{"compound": "cubic perovskite RbNbO₃", "method": "DFT-PBEsol", "VRH Poisson's ratio": 0.231, "polycrystalline P-wave velocity [km s⁻¹]": 7.823, "polycrystalline transverse sound velocity [km s⁻¹]": 4.628, "Debye temperature from elastic constants [K]": 648.2}
{"compound": "Si-I", "method": "DFT-r2SCAN", "VRH Poisson's ratio": 0.210, "empirical Vickers hardness estimate [GPa]": 10.48, "polycrystalline P-wave velocity [km s⁻¹]": 9.033, "polycrystalline transverse sound velocity [km s⁻¹]": 5.471, "Debye temperature from elastic constants [K]": 662.0, "observed": "Poisson's ratio 0.22 (diamond, single crystal), Vickers hardness 11.7 GPa (175 g load), longitudinal speed of sound 8430 m/s, transverse speed of sound 5.34 km/s, Debye temperature 625 K (diamond type)"}
{"compound": "cubic perovskite KMgF₃", "method": "DFT-PBEsol", "VRH Poisson's ratio": 0.236, "polycrystalline P-wave velocity [km s⁻¹]": 6.498, "polycrystalline transverse sound velocity [km s⁻¹]": 3.821, "Debye temperature from elastic constants [K]": 539.5, "observed": "Poisson's ratio 0.233 (cubic perovskite, 293 K, Hill average of single-crystal elastic constants, ultrasonic pulse), longitudinal speed of sound 6.683 km/s (cubic perovskite, 298 K, Hill average of single-crystal elastic constants, ultrasonic pulse), transverse speed of sound 3.934 km/s (cubic perovskite, 293 K, Hill average of single-crystal elastic constants, ultrasonic pulse), Debye temperature 556.5 K (cubic perovskite, 293 K, from elastic constants, from room-temperature elastic constants, Hill average, ultrasonic pulse)"}
{"compound": "cubic CsSnBr₃ (cesium tin bromide)", "space_group": "Pm3̄m, cubic", "system": "fixed CsSnI₃ cell", "method": "DFT (LDA)", "VRH Poisson's ratio": 0.260, "polycrystalline P-wave velocity [km s⁻¹]": 2.406, "polycrystalline transverse sound velocity [km s⁻¹]": 1.369, "Debye temperature from elastic constants [K]": 128.7}